First-principles data

Calculations on CuFeCl3Br (space group P1) with HSE yield a largest local magnetic moment (spin contribution) of 3.987 μB.
With r²SCAN, we obtain for Fe3Co2Pt6Ni (space group Amm2) (at 3 GPa) a density of electronic states g(E) within roughly 0.4 eV on either side of the Fermi level of 0.683 states/eV per atom, a spin polarisation near the Fermi level of -54.04 % and a largest local magnetic moment (spin contribution) of 3.271 μB.
With LDA, we obtain for Au2TiF6 (space group P-31m, No. 162) (remark: doubtful) a hole conductivity effective mass (directional harmonic mean) of 2.522 m_0.
Calculations on AlB4P4Sb (space group Imm2, No. 44) with mBEEF (remark: doubtful: it includes the strain energy of another functional's geometry) yield a ΔH_f of -0.18 eV/atom.